DFT results

When Pca2₁ ZrO2 with 6.25% Si on the cation sites (biaxially strained (-2%) (111) film, single Zr30Si2O64 SQS, coherent polarization reversal through the tetragonal structure) is calculated with HSE06 on r²SCAN+rVV10 geometries (remark: not checked against measurements; the polar phase is strongly distorted; the reversed state isn't stable), the energy barrier to the tetragonal phase is 1.1 meV per formula unit.
When the reaction AsH3(g) → AsH2* + H* (dissociative adsorption) at two top atoms that surface each other across a trough (bare Si and bare Si) on otherwise H-passivated Si(110) surface (1.25 nm² surface cell) is calculated with r²SCAN+rVV10, the interatomic distance of the newly created As-Si bond in the reaction product is 2.40 Å and the interatomic distance of the newly created H-Si bond in the reaction product is 1.49 Å.